First-principles data

| crystal | symmetry | system | theory | remark | result |
|---|---|---|---|---|---|
| Al3Co2Nb | P4/mmm | (110) facet, 6.0 Å film | MS-PBEl | doubtful: it includes the strain energy of another functional's geometry | surface formation energy 2.3 J m-2 |
| Ge3InPt4Y2 | C222 | - | DFT (PBEsol) | - | D(E) averaged from about 0.4 eV below to about 0.4 eV above E_F 0.535 states/eV per atom |